Simulation summary

LaNiPdAl5 (Imm2, orthorhombic) by r2SCAN -> minimum over directions of the r2SCAN phonon-limited resistivity ρ at room temperature 11.11 μΩ cm, resistivity ratio of the least conductive to the most conductive direction at the r2SCAN level 1.51, phonon-limited resistivity at 77 K from the Ziman formula (r2SCAN) 1.91 μΩ cm, phonon-limited (1/ρ)(dρ/dT) at room temperature from r2SCAN 0.372 % per K, electron transport lifetime τtr at room temperature (Drude model, r2SCAN) 15.4 fs, r2SCAN plasma frequency 4.91 eV